Simulation summary

Calculations on an O atom (bonded to 2 In and 2 Zn; 3.10 Å from the defect) at an O vacancy with one H 2.3 Å away (charge +1; as H on metal; the missing O was bonded to 1 In, 1 Ga and 1 Zn; the metals nearest to the vacant site are In at 2.1 Å, Zn at 2.4 Å, Ga at 3.3 Å, In at 3.5 Å and Zn at 3.7 Å) in underdense amorphous InGaZnO4 of density 5.24 g/cm³ with r²SCAN (remark: not checked against measurements; a learned potential made the glass; includes a lasting rearrangement of the glass; without the cell's charged background, about 0.2 eV higher per unit of positive charge; with the core hole its sign may differ) yield an initial-state O 1s binding-energy shift (relative to its element's mean in the defect-free film) of 0.16 eV and an initial-state O 1s binding-energy shift (relative to the same atom without the defect) of -0.08 eV.
With r²SCAN, we obtain for an O atom (bonded to 3 In; 3.42 Å from the defect) at interstitial H (charge -1; as H on metal; nearest metals Ga at 1.6 Å, Zn at 1.8 Å, In at 2.5 Å, Zn at 2.7 Å and Ga at 3.1 Å) in amorphous phase of In-Ga-Zn-O with 4:1:1 cation stoichiometry (remark: not checked against measurements; a learned potential made the glass; usually not the lowest form at this charge; includes a lasting rearrangement of the glass; without the cell's charged background, about 0.2 eV higher per unit of positive charge; with the core hole its sign may differ) an initial-state O 1s binding-energy shift (relative to its element's mean in the defect-free film) of -0.68 eV and an initial-state O 1s binding-energy shift (relative to the same atom without the defect) of 0.13 eV.
With r²SCAN, we obtain for an O atom (bonded to 2 In and 1 Ga; 3.21 Å from the defect) at interstitial H (charge -1; as a hydroxyl; nearest metals Ga at 2.3 Å, In at 2.4 Å, In at 2.5 Å, In at 2.7 Å and In at 2.8 Å) in In-Ga-O in the amorphous phase (In:Ga at. ratio 2:1) (remark: not checked against measurements; a learned potential made the glass; it may ionize in a larger cell; metals trap two of the electrons, and in HSE06 such forms are almost never as stable as charge +1; without the cell's charged background, about 0.2 eV higher per unit of positive charge; with the core hole its sign may differ) an initial-state O 1s binding-energy shift (relative to its element's mean in the defect-free film) of -0.17 eV and an initial-state O 1s binding-energy shift (relative to the same atom without the defect) of 0.02 eV.
With r²SCAN, we obtain for an O atom (bonded to 3 Ga; 2.52 Å from the defect) at an O vacancy holding one H (charge -1; as H on metal; the missing O was bonded to 1 In and 2 Ga; nearest metals Ga at 1.3 Å, Ga at 1.8 Å, In at 2.4 Å, Ga at 3.1 Å and Ga at 3.6 Å) in In-Ga-O in the amorphous phase (In:Ga at. ratio 1:5) (remark: not checked against measurements; a learned potential made the glass; the structure isn't a minimum in HSE06; it may ionize in a larger cell; metals trap two of the electrons, and in HSE06 such forms are almost never as stable as charge +1; without the cell's charged background, about 0.2 eV higher per unit of positive charge; with the core hole its sign may differ) an initial-state O 1s binding-energy shift (relative to its element's mean in the defect-free film) of -0.89 eV and an initial-state O 1s binding-energy shift (relative to the same atom without the defect) of -0.43 eV.
Calculations on an O atom (bonded to 4 Zn; 2.91 Å from the defect) at an O vacancy (charge 0; the missing O was bonded to 1 Ga and 3 Zn; nearest metals Zn at 1.4 Å, Zn at 1.8 Å, Zn at 1.9 Å, Ga at 3.0 Å and Zn at 3.4 Å) in Ga-Zn-O in the amorphous phase (Ga:Zn at. ratio 1:5) with r²SCAN (remark: not checked against measurements; a learned potential made the glass; includes a lasting rearrangement of the glass; with the core hole its sign may differ) yield an initial-state O 1s binding-energy shift (relative to its element's mean in the defect-free film) of -0.40 eV and an initial-state O 1s binding-energy shift (relative to the same atom without the defect) of 0.04 eV.
With r²SCAN, we obtain for an O atom (bonded to 3 In and 1 Zn; 3.02 Å from the defect) at an O vacancy (charge +2; the missing O was bonded to 1 In and 2 Ga; nearest metals Ga at 1.9 Å, Ga at 2.1 Å, In at 2.1 Å, In at 3.3 Å and Ga at 3.5 Å) in amorphous phase of In-Ga-Zn-O with 3:2:1 cation stoichiometry (remark: not checked against measurements; a learned potential made the glass; includes a lasting rearrangement of the glass; without the cell's charged background, about 0.2 eV higher per unit of positive charge; with the core hole its sign may differ) an initial-state O 1s binding-energy shift (relative to its element's mean in the defect-free film) of 0.12 eV and an initial-state O 1s binding-energy shift (relative to the same atom without the defect) of 0.33 eV.
Calculations on an O atom (neighbours Ga at 1.80 Å (which has 4 O), In at 2.14 Å (6 O), In at 2.14 Å (6 O)) in amorphous phase of In-Ga-Zn-O with 2:3:1 cation stoichiometry (non-defective cell, melt-quench realization 6) with r²SCAN (remark: not checked against measurements; a learned potential made the glass) yield an initial-state O 1s binding-energy shift (relative to its element's mean in the defect-free film) of -0.30 eV.
Calculations on an O atom (bonded to 2 In, 1 Ga and 1 Zn; 3.08 Å from the defect) at an O vacancy holding one H (charge +1; as H on metal; the missing O was bonded to 2 In and 1 Ga; nearest metals Ga at 1.8 Å, In at 2.5 Å, In at 2.5 Å, Zn at 3.2 Å and In at 3.6 Å) in amorphous phase of In-Ga-Zn-O with 5:1:6 cation stoichiometry with r²SCAN (remark: not checked against measurements; a learned potential made the glass; without the cell's charged background, about 0.2 eV higher per unit of positive charge; with the core hole its sign may differ) yield an initial-state O 1s binding-energy shift (relative to its element's mean in the defect-free film) of 0.01 eV and an initial-state O 1s binding-energy shift (relative to the same atom without the defect) of -0.08 eV.